We ran DFT-HSE06 on an Al_Ga-V_O pair in InGaZnO4 (indium gallium zinc oxide) in P2/m (with its cations ordered, on the O site with 1 Ga + 3 In neighbours at a mean 2.15 Å, net spin 0 μB at charge +2 and 1 μB at charge +1) (remark: one charge is never the lowest (negative U); the pair isn't bound at some charges; such energies were too low in their lab check) and found that its vertical photoionization energy (electron release from charge +1) is 1.09 eV and its vertical emission energy if radiative (hole capture at charge +1) is 1.93 eV.